{"formula": "chalcopyrite zinc silicon phosphide", "sg": "#122", "case": "uniaxially strained by -2% along [110]", "xc": "HSE06", "calculated band gap [eV]": 2.07, "measured": "unstrained ZnSiP2 (chalcopyrite, I-42d): band gap 2.1 eV"}
{"formula": "rhombohedral Al4GaSb3As2", "sg": "#160", "xc": "MACE-MPA-0 (machine-learned potential)", "volume [Å³ per atom]": 27.3}
{"formula": "Bi2PS", "sg": "R-3m", "xc": "HSE06", "density of states within about 0.2 eV of the Fermi level [states/eV per atom]": 0.360, "mean Fermi velocity [10⁵ m/s]": 9.589}
{"formula": "KInO2", "sg": "P63/mmc", "case": "+1% biaxial strain in the (11-20) plane", "xc": "r2SCAN", "lattice constant a [Å]": 3.325, "lattice constant c [Å]": 12.35, "density [g/cm³]": 5.263, "mean distance to the nearest neighbour [Å]": 2.346, "shortest distance from K to its first shell of neighbours [Å]": 2.725, "longest distance from K to its first shell of neighbours [Å]": 2.734}